compound, space group, system, functional, lowest optical phonon at the zone centre (negative if imaginary) [cm⁻¹]
monoclinic Ba2Zn3CdO6, C2, -, HSE, 59.29
orthorhombic Mg2PbGeN4, Pmn21, in the Mg2SnGeN4 lattice, GGA-PBEsol, 70.37